Simulation summary

HSE06+BSE gives LaAlCl6 in #5 (remark: doubtful) a binding energy of the lowest direct exciton of 1.775 eV, an energy of the lowest bright exciton of 4.344 eV and a refractive index at 589 nm with excitons of 1.854.

HSE06+BSE gives C4H5IN2O in #2 (-4.5% biaxial strain in the (010) plane) a binding energy of the lowest direct exciton of 1.628 eV, an energy of the lowest bright exciton of 3.941 eV and a refractive index at 589 nm with excitons of 1.913.

G0W0+BSE predicts that CS14 in #166 has a binding energy of the lowest direct exciton of 1.805 eV and an energy of the lowest bright exciton of 3.348 eV.

HSE06+BSE predicts that C2H6Zn in #14 has a binding energy of the lowest direct exciton of 1.290 eV, an energy of the lowest bright exciton of 4.472 eV and a refractive index at 589 nm with excitons of 1.885.

HSE06+BSE predicts that Ba2Sc2O5 in #12 (on the lattice of Sr2Sc2O5) has a binding energy of the lowest direct exciton of 0.574 eV, an energy of the lowest bright exciton of 4.461 eV and a refractive index at 589 nm with excitons of 2.064.

HSE06+BSE predicts that C2H6N10O2 in P-1 has a binding energy of the lowest direct exciton of 1.733 eV, an energy of the lowest bright exciton of 3.402 eV and a refractive index at 589 nm with excitons of 1.897.

HSE06+BSE predicts that Sr2Bi2O7 in #12 has a binding energy of the lowest direct exciton of 1.113 eV and an energy of the lowest bright exciton of 1.953 eV.

HSE06+BSE gives H6SeSBr2 in #160 (-0.5% biaxial strain in the (0001) plane) a binding energy of the lowest direct exciton of 0.764 eV, an energy of the lowest bright exciton of 4.864 eV and a refractive index at 589 nm with excitons of 2.249.